Computed values

At the BEEF-vdW level, intermetallic LaPdBi in F-43m shows a formation enthalpy of -0.95 eV atom⁻¹. At the RPBE level, Cs2SnP2Se6 in P2_1/c (remark: it relaxed far from the starting structure) shows a formation enthalpy of -0.60 eV atom⁻¹. According to revPBE+D3, C15 LaPt2 in Fd-3m has a formation enthalpy of -1.03 eV atom⁻¹. At the r2SCAN meta-GGA level, Nb3Se5Cl7 in P2_1/m shows a formation enthalpy of -1.21 eV atom⁻¹. At the HSE06+D3 level, intermetallic HoPt3 in Pm-3m shows a formation enthalpy of -1.22 eV atom⁻¹. At the PET-OMat (a learned potential that was trained on PBE), at its own relaxed structure and not DFT's level, B19 TiPt in Pmma shows a formation enthalpy of -0.94 eV atom⁻¹. In experiments on Cu3Sn (ε), the formation enthalpy is -31 kJ/mol (298 K). At the LAK level, long-period superstructure ε-Cu3Sn shows a formation enthalpy of 0.08 eV atom⁻¹. According to optB86b-vdW, HgIn2S4 in Fd-3m has a formation enthalpy of -0.51 eV atom⁻¹.